Computed values

According to rev-vdW-DF2, solid Os3(C5HF6N2)(CO)10H (C5HF6N2 has SMILES FC(F)(F)c1cc(C(F)(F)F)[n-]n1) (molecular crystal, space group P21/c, 4 formula units per primitive cell) has an intermolecular d_min(F···O) of 2.85 angstrom and an intermolecular d_min(Os···O) of 3.82 angstrom.